Calculated properties

WC predicts that the (100) surface of LiCuO2 (C2/m) (10.0 Å film) has an electron affinity of 5.83 eV. r²SCAN gives In2GaAlAs4 (R3m) a lattice constant a of 4.166 Å and a lattice constant c of 40.88 Å. r²SCAN gives the (11-20) surface of BaCd2CTe (P3m1) (4.4 Å film) (remark: doubtful: it includes the strain energy of another functional's geometry) a surface energy of 0.43 J/m². GGA-PBEsol predicts that PtNiCuAl2 (P3m1) has a density of states within about 0.2 eV of the Fermi level of 0.441 states/eV per atom.